According to LAK on r²SCAN+rVV10 geometries, 2H-WS$_{2}$ (space group P63/mmc) with I replacing 2.08% of the S atoms (7.7×10²⁰ cm⁻³) (layered bulk, neutral dopants in a periodic supercell, undoped r2SCAN+rVV10 lattice parameters, without SOC) (remark: not checked against measurements) has a computed intrinsic band gap of the host material of 1.193 eV.
At the r²SCAN level, As-substituted ZnSe (F-43m, Se-site dopant fraction 6.25%, dopant concentration 1.4×10²¹ cm⁻³) (neutral dopants arranged periodically, fixed undoped r2SCAN cell, without spin-orbit interaction) (remark: not checked against measurements) shows a computed intrinsic band gap of the host material of 1.850 eV.
According to LAK on r²SCAN geometries, the F-43m AlP host with zinc incorporated at 1.56% of the aluminum lattice positions (3.8×10²⁰ cm⁻³) (neutral dopants arranged periodically, fixed undoped r2SCAN cell, without spin-orbit interaction) (remark: not checked against measurements) has a computed intrinsic band gap of the host material of 2.398 eV.
According to r²SCAN, heavily vanadium-doped β-Ga$_{2}$O$_{3}$ (C2/m) with dopants occupying 8.33% of the gallium sites (3.2×10²¹ atoms/cm³) (dopants: neutral and periodic, site neighbors: 6 O, lattice: undoped r2SCAN, SOC: off) (remark: not checked against measurements) has a computed intrinsic band gap of the host material of 2.965 eV.